clean c-TaN(100) with a distorted structure, F atom (bonded to B) of intact adsorbed BF3, adsorption density 0.65 nm⁻²
functional: r2SCAN+rVV10
remark: the thin slab distorts; the surface is metastable, as it has a lower form
d_F-B: 1.34 Å
height above the topmost non-hydrogen atom of the adsorbate-free surface: 2.8 Å